Calculated properties

Crystal & System & Theory & Remark & Stable charge state at the VBM of GaAs [e] & q (E$_{F}$ at GaAs CBM) [e] \\
\hline
an As dangling bond (backed by two Ga and one As) with added NH2 near the interface of Al2O3 on As-terminated GaAs(001) & 1.2 Å into the GaAs from interface 2, the lower As-terminated (001) face of GaAs against Al2O3 & TASK & one site in one model; shallow levels aren't counted; a lower structure may be missing; the passivant also bonds to other atoms & 0.00 & -2 \\